According to DD-PBE0 on HSE06 geometries, Hf on La's site next to a vacancy of O in hexagonal La2O3 (P-3m1) (charge -3, spin 1, on the O site with 4 La at a mean 2.39 Å, about Cs symmetry, nucleus: La with 6 O at 2.38 to 3.01 Å, with the most spin) (remark: hardly checked against measurements for such a metal; the ground state is unsure; the orbital term is left out, and may be large; the isotropic part lacks core polarization) has an isotropic HFCC for lanthanum-139 of 51.5 MHz and an anisotropic HF constant b of ¹³⁹La (defined by A∥ = a + 2b) of -5.73 MHz.